Computed values

crystal  system  method  remark  ICOHP_avg,before of retained Rh–Rh back bonds for surface Rh that ends up bonded to 1 added H [eV]  mean ICOHP per intact Rh–Rh back bond in the modified surface, surface Rh carrying 1 added H [eV]
initially bare Rh(111), after adsorbing 1.3 H per nm²  0.75 nm² cell  r2SCAN+rVV10  from a provisional projection; its electronic state is in doubt; r2SCAN+rVV10's magnetism here may be an artefact  -1.27  -1.19